formula, space group, functional, remark, formation energy referenced to the Fm-3m phases of CaO and ZnO [meV per atom]
ZnCaO2, P4/mmm, PBEsol, doubtful: the cell and its end members may not have kept one structure, 96.62